crystal  case  functional  remark  result
CH4 adsorbed on fluorinated monoclinic HfO2(-111), with 18.3 F per nm²  coverage 0.76 per nm², intact  RPBE-D3//r2SCAN+rVV10  not checked against measurements; the surface is metastable, as it has a lower form  ΔE_ads (negative means binding) -0.17 eV
F* on Mo(321)  -  r2SCAN+rVV10//rev-vdW-DF2  the same calculation in rev-vdW-DF2 missed its lab check  binding energy to the surface (negative if bound) -5.81 eV; formation energy referenced to gas-phase HF and H₂ -2.14 eV
HF adsorbed on Br-terminated Si(100)-(2×1) with one Br per dimer atom  coverage 0.85 per nm², intact  RPBE-D3//r2SCAN+rVV10  not checked against measurements  ΔE_ads (negative means binding) -0.01 eV
SiH₂I₂* on the Si-terminated RhSi(011) surface (MnP structure type, axes b < a < c)  -  RPBE//rev-vdW-DF2  the same calculation in rev-vdW-DF2 missed its lab check; some starts fell apart, so it may be short-lived  binding energy to the surface (negative if bound) 0.29 eV; energy of formation from HI(g), SiH₄(g) and H₂(g) -0.94 eV